Q: What does PBE0-D3(BJ)//ωB97X-D3(BJ) give for the gas-phase dissociative ionization e⁻ + IrCp(NCMe) → Ir(NCMe) + Cp⁺ + 2 e⁻ (NCMe: acetonitrile) (remark: not checked against measurements)?
A: The reaction threshold energy from thermochemistry at 0 K is 11.74 eV.

Task: estimate the CCSD(T)//ωB97X-D3(BJ) result for the gas-phase dissociative ionization e⁻ + PH2(OH) → PH2 + OH⁺ + 2 e⁻ (remark: not checked against measurements).
Answer: reaction threshold energy from thermochemistry at 0 K 16.67 eV

Q: What does CCSD(T)//ωB97X-D3(BJ) give for the gas-phase dissociative electron attachment e⁻ + Zr(NH2)(NMe2) → Zr(NMe2)⁻ + NH2 (remark: not checked against measurements; a ground state's spin is unsure)?
A: The reaction threshold energy from thermochemistry at 0 K is 3.79 eV.

Task: estimate the B2GP-PLYP-D3(BJ)//ωB97X-D3(BJ) result for the gas-phase dissociative ionization e⁻ + SiMe2(CF3) → SiMe2⁺ + CF3 + 2 e⁻ (remark: not checked against measurements).
Answer: reaction threshold energy from thermochemistry at 0 K 10.33 eV

Task: estimate the B2GP-PLYP-D3(BJ)//ωB97X-D3(BJ) result for the gas-phase electron-impact dissociative ionization e + Ni(CO)3(PF3) → Ni(CO)2(PF3)⁺ + CO + 2e (remark: not checked against measurements; the double hybrid and the other functionals disagree).
Answer: reaction threshold energy from thermochemistry at 0 K 11.28 eV

Q: What does r2SCAN-D4//ωB97X-D3(BJ) give for the gas-phase dissociative ionization e⁻ + Mg(vinyl)Cl → Mg(vinyl)⁺ + Cl + 2 e⁻ (remark: not checked against measurements)?
A: The reaction threshold energy from thermochemistry at 0 K is 11.61 eV.

Q: What does B2GP-PLYP-D3(BJ)//ωB97X-D3(BJ) give for the ionizing collision of an electron with a free InH2F molecule producing InHF + H⁺ + 2e (remark: not checked against measurements)?
A: The reaction threshold energy from thermochemistry at 0 K is 16.41 eV.

Task: estimate the B2GP-PLYP-D3(BJ)//ωB97X-D3(BJ) result for the gas-phase ion-pair formation e⁻ + GeMe3(OCH2CF3) → GeMe2(OCH2CF3)⁺ + CH3⁻ + e⁻ (remark: not checked against measurements).
Answer: reaction threshold energy from thermochemistry at 0 K 9.86 eV